First-principles data

r²SCAN gives monoclinic Cs3ScSe3 in C2/m a calculated band gap of 2.66 eV. r2SCANh predicts that triclinic LaY17Ir6O36 in P1 has a calculated band gap of 3.49 eV. r2SCAN+U+rVV10 predicts that monoclinic W17O47 in P2/m has a calculated band gap of 0.00 eV. HSE gives monoclinic Na2Mg2C12O12·2H2O in P2_1/c a calculated band gap of 4.66 eV.